{"formula": "interstitial H in a stack of orthorhombic Hf0.5Zr0.5O2 between TiN(111) electrodes with 5.6 more O per nm²", "case": "d = 2.5 Å from the electrode's outermost plane, interface 1, 6.3×10¹³ cm^-2", "xc": "HSE06", "remark": "one site in one model; run without spin; not checked against measurements", "E_f at the electrode's EF (H2 molecule reference) [eV]": 0.15}